Calculated properties

| formula | system | theory | remark | result |
|---|---|---|---|---|
| amorphous In-Ga oxide (In:Ga = 2:1) | O atom (bonded to 2 In and 2 Ga at 1.89 to 2.27 Å), defect-free, quenched sample 3 | HSE06 on r²SCAN geometries | such values missed their lab check; a learned potential made the glass; the sign means little, as η is near 1 | C_Q (e²qQ/h) of ¹⁷O 3.20 MHz |
| amorphous In-Ga-Zn-O (In:Ga:Zn = 2:1:2) | O atom (bonded to 2 Ga and 1 Zn at 1.80 to 2.00 Å), quenched, defect-free, sample ID 6 | HSE06 on r²SCAN geometries | such values missed their lab check; a learned potential made the glass | C_Q (e²qQ/h) of ¹⁷O 6.96 MHz |
| amorphous oxide of In and Zn in the atomic ratio 5:1 | O atom (bonded to 3 In and 1 Zn at 2.07 to 2.25 Å), quenched, defect-free, sample ID 7 | r2SCAN | such values missed their lab check; a learned potential made the glass | C_Q (e²qQ/h) of ¹⁷O 1.55 MHz; electric-field-gradient (EFG) asymmetry η 0.86 |
| amorphous oxide of In and Ga in the atomic ratio 1:2 | O atom (bonded to 2 In and 2 Ga; to 2 In and 1 Ga without the defect; 3.80 Å from the defect) at an O vacancy holding two H (charge +2; as one H on metal and a hydroxyl; the missing O was bonded to 3 Ga; nearest metals Ga at 1.8 Å, Ga at 2.3 Å, Ga at 2.7 Å, Ga at 3.0 Å and Ga at 3.0 Å) | r2SCAN | such values missed their lab check; a learned potential made the glass | C_Q (e²qQ/h) of ¹⁷O -2.32 MHz; electric-field-gradient (EFG) asymmetry η 0.73 |
| amorphous In-Ga oxide (In:Ga = 1:5) | O atom (bonded to 1 In and 2 Ga; 3.61 Å from the defect) at an O vacancy (charge +2; the missing O was bonded to 1 In and 2 Ga; nearest metals Ga at 2.5 Å, In at 2.7 Å, In at 3.4 Å, Ga at 3.6 Å and Ga at 3.7 Å) | r2SCAN | such values missed their lab check; a learned potential made the glass; includes a lasting rearrangement of the glass | C_Q (e²qQ/h) of ¹⁷O 6.61 MHz; electric-field-gradient (EFG) asymmetry η 0.51 |
| amorphous In-Ga-Zn-O (In:Ga:Zn = 1:4:1) | O atom (bonded to 2 Ga and 1 Zn; 3.00 Å from the defect) at an O vacancy holding one H (charge +1; as H on metal; the missing O was bonded to 1 In, 2 Ga and 1 Zn; nearest metals Ga at 1.8 Å, Zn at 2.1 Å, Ga at 2.3 Å, In at 2.4 Å and Ga at 3.5 Å) | HSE06 on r²SCAN geometries | such values missed their lab check; a learned potential made the glass | C_Q (e²qQ/h) of ¹⁷O 3.65 MHz |
| amorphous In-Ga-Zn oxide (In:Ga:Zn = 2:3:1) | O atom (bonded to 2 Ga and 1 Zn; 3.21 Å from the defect) at an O vacancy holding two H (charge +2; as one H on metal and a hydroxyl; the missing O was bonded to 1 In, 2 Ga and 1 Zn; nearest metals Ga at 1.8 Å, Ga at 2.3 Å, In at 2.4 Å, Zn at 2.8 Å and Ga at 3.4 Å) | LAK on r²SCAN geometries | such values missed their lab check; a learned potential made the glass | C_Q (e²qQ/h) of ¹⁷O 5.30 MHz |
| amorphous In-Ga-Zn-O (In:Ga:Zn = 3:2:1) | O atom (bonded to 1 In, 1 Ga and 1 Zn; 3.21 Å from the defect) at an O vacancy holding two H (charge +2; as one H on metal and a hydroxyl; the missing O was bonded to 2 In and 2 Ga; nearest metals Ga at 1.7 Å, In at 2.3 Å, In at 2.4 Å, Ga at 2.6 Å and In at 3.5 Å) | r2SCAN | such values missed their lab check; a learned potential made the glass | C_Q (e²qQ/h) of ¹⁷O 4.35 MHz; electric-field-gradient (EFG) asymmetry η 0.87 |